First-principles data

Crystal & Case & Theory & Remark & Optical effective mass (undoped host with as many electrons in rigid bands) [m_e] & Unscreened plasma energy (undoped host with as many electrons in rigid bands) [eV] \\
\hline
AlAs (space group F-43m) doped with Se to 1.4×10²¹ cm⁻³ (6.25% substitution of As) & periodic charge-neutral doping, pristine r2SCAN lattice constants, SOC not included & r²SCAN & the same calculation in HSE06 missed its lab check & 0.440 & 2.07 \\